Simulation summary

With HSE06, we obtain for Ti8Mo2NiPt (I4/mmm) ((100)-plane biaxial strain: -1.5%) a computed energy band gap of 0.00 eV.

With GGA-PBEsol, we obtain for TiWPtAl3 (Amm2) a volume of 14.9 Å³/atom.

Calculations on Sc3ZnO (P6_3/m) with r²SCAN yield a volume of 16.7 Å³/atom.

Calculations on Al2BP3 (P3m1) (+3% uniaxial deformation along [0001]) with PET-OMat-S (machine-learned potential) yield a κl,avg (300 K) of 30.84 W/m·K, a lattice contribution to the thermal conductivity normal to the c axis at room temperature of 29.79 W/m·K, a κL,c(300 K) of 32.95 W/m·K and an average lattice thermal conductivity of the isotopically pure crystal at room temperature of 30.95 W/m·K.

With Hartree-Fock+SOC, we obtain for TaP (tantalum monophosphide) (I4_1md) ((001)-plane biaxial strain: -1.6%) a volume of 16.0 Å³/atom.

With LDA, we obtain for Al3PAs2 (P3m1) ((0001)-plane biaxial strain: +0.8%) a volume of 21.8 Å³/atom.

With HSE06, we obtain for Cs2TaOCl5 (I4mm) an enthalpy of formation of -2.01 eV atom⁻¹.

With AM05, we obtain for HfNiSi (P4/nmm) an enthalpy of formation of -0.93 eV atom⁻¹.

With r²SCAN, we obtain for Ta4CoSi (I422) (+0.8% uniaxial deformation along [110]) a near-Fermi-level density of states (DOS, window half-width ≈ 0.2 eV) of 0.861 states/eV per atom, a ΔE vs. the undeformed cell of 1.017 meV per atom and an applied uniaxial stress (σ > 0 for tension) of 2.478 GPa.

Calculations on Cs5CuO2Te (P4/mmm) (at 1.5 gigapascals) with r²SCAN yield a cell length a of 5.832 angstrom, a c-axis lattice parameter of 9.373 angstrom, a mass density of 4.624 g/cm^3, an avg. NN distance rNN of 2.652 angstrom, a smallest first-neighbour distance of cesium of 2.910 angstrom and a longest Cs bond length in the first coordination shell of 2.935 angstrom.

Calculations on KLi2Sb (R3m) with BLYP yield an enthalpy of formation of -0.69 eV atom⁻¹.

With LDA, we obtain for InSbO3 (R3m) (at 1.5 gigapascals) a volume of 14.8 Å³/atom.

With GGA-PBEsol, we obtain for Hf2N2S (P-3m1) (+2.25% uniaxial strain along [0001]) a ΔE vs. the undeformed cell of 4.832 meV per atom and an applied uniaxial stress (σ > 0 for tension) of 5.117 GPa.

With r²SCAN, we obtain for LaZrZnCd (I4/mmm) an enthalpy of formation of -0.20 eV atom⁻¹.

With HSE06, we obtain for TaSb2 (I4/mmm) a volume of 21.0 Å³/atom.

Calculations on ZrTiPd (P4/nmm) with GGA-PBEsol yield a volume of 17.5 Å³/atom.

Calculations on MgPb3SnS5 (R3m) with TASK yield a me* of 0.30 mₑ.

Calculations on YGaSi2 (P4/mmm) (on the lattice of YGaAl2) with r²SCAN yield a product of resistivity and electron mean free path along the c direction of 12.00 10⁻¹⁶ Ω m².

With HSE06, we obtain for ordered W1.5Mo0.5Co (Fmm2) (remark: doubtful: it includes the strain energy of another functional's geometry) an enthalpy of formation of 0.32 eV atom⁻¹.

With PET-MAD-S 1.6 (machine-learned potential), we obtain for CsRbAu2Br2F4 (Cm) a volume of 26.9 Å³/atom.

Calculations on Tl2PbBr2I2 (C2/m) with r2SCANh yield a volume of 39.3 Å³/atom.

Calculations on KGeP (R3m) with GGA-PBEsol yield a wavenumber of the lowest-lying optical phonon at the Brillouin zone centre (negative if imaginary) of 96.62 cm⁻¹.

Calculations on HfNH (F-43m) with rSCAN yield a computed energy band gap of 2.39 eV.

With G0W0+BSE, we obtain for MgCN2 (magnesium carbodiimide) (R-3m) ((0001)-plane biaxial strain: +2%) a binding energy of the first direct exciton of 1.260 eV and a refractive index at 589 nm including excitonic effects of 1.850.

With GGA-PBEsol, we obtain for Pb2Nb2O7 (Cmc2_1) an orientationally averaged effective hole mass (harmonic average) of 1.690 mₑ, a Hill shear modulus of 46.98 GPa, a Young's modulus E in the Hill approximation of 119.5 GPa, a Hill-averaged Poisson ratio of 0.272 and a polycrystalline longitudinal sound velocity of 4.428 km s⁻¹.

With r²SCAN, we obtain for Nb2WCN2 (Pm) a volume of 10.8 Å³/atom.

Calculations on Ta2Si (ditantalum silicide) (P-3m1) ((10-10) biaxial strain, ε∥ = -3%, ε⊥ = 0) with r2SCAN+rVV10 yield a near-Fermi-level density of states (DOS, window half-width ≈ 0.2 eV) of 0.358 states/eV per atom, a ⟨vF⟩ of 5.717 10⁵ m/s, a ΔE vs. the undeformed cell of 43.89 meV per atom and a mean in-plane normal stress in the tension-positive convention of -14.38 GPa.

Calculations on Ba2FeInO6 (Fm-3m) with HSEsol (remark: not the ground state) yield a volume of 12.7 Å³/atom.

Calculations on Al2In2N2PAs (Cm) with r²SCAN yield a near-Fermi-level density of states (DOS, window half-width ≈ 0.4 eV) of 0.103 states/eV per atom, a highest Γ-point phonon frequency of the simulation cell of 673.2 cm⁻¹ and a mixing energy relative to In4N2PAs and Al4N2PAs in the Cm structure of 7.221 meV per atom.

With SCAN+rVV10, we obtain for Na2MnSnS4 (I-4) (+1% biaxial strain in the (001) plane) a magnetic moment of 0.00 μB per atom.

With r2SCAN+D4, we obtain for In2PBi (P3m1) a computed energy band gap of 0.00 eV.

Calculations on Mg2AgInSe4 (I-42m) ((100)-plane biaxial strain: -0.75%) with r²SCAN (remark: without LO-TO splitting) yield a maximum zone-center phonon frequency (no LO-TO splitting) of 281 cm⁻¹.